Calculated properties

Ge7Si25 [No. 1] | r²SCAN+SOC (remark: The undoped crystal's own electrons and holes change the coefficient by 10 μV/K or more up to 10¹⁹ per cm³ at 900 K, and the second set's often at heavier doping and lower temperature too. Those values hang on the gap, and on giving electrons and holes the same relaxation time. r2SCAN usually makes a gap too narrow. HSE06 gives these bands a gap of 1.04 eV) | intrinsic carrier conc. (T = 300 K) 2.1e+13 cm^-3